| Formula | Symmetry | System | Theory | Unit-cell parameter a [Å] | Unit-cell edge length b [Å] | Unit cell dimension c [Å] |
|---|---|---|---|---|---|---|
| GeTe | Cm | (10-10) biaxial strain, ε∥ = -1.6% | PBEsol | 7.220 | 4.090 | 4.272 |